Simulation summary

[LAK] Be2AlRh3 [P-3m1] (remark: doubtful: it includes the strain energy of another functional's geometry): energy of mixing from BeRh and AlRh in the Pm-3m structure = -14.43 meV/atom